formula & space group & case & theory & remark & result \\
\hline
N1 Ti1 Zr2 & Immm & neutral C interstitial (Cᵢ), 36-site supercell & r2SCAN meta-GGA & - & average DOS within approximately ±0.4 eV of the Fermi level 0.636 states/eV per atom \\
Al6 Ir1 La1 & P4/mmm & Ba at the La position (Ba(La)), sublattice concentration 1/4 & r2SCAN meta-GGA & - & average DOS within approximately ±0.4 eV of the Fermi level 0.316 states/eV per atom \\
Hf2 Mg1 Rh4 Zn1 & R-3m & neutral Rh vacancy (V(Rh)) (next to 4 Hf, 1 Mg and 3 Zn), 32-site supercell & r2SCAN meta-GGA & - & average DOS within approximately ±0.4 eV of the Fermi level 0.343 states/eV per atom \\
Cr1 Ni2 Rh1 & P4/mmm & - & r2SCAN meta-GGA & doubtful & average DOS within approximately ±0.4 eV of the Fermi level 1.062 states/eV per atom; spin polarization around the Fermi energy 69.92 %; highest spin magnetic moment among all atomic sites 2.752 μB \\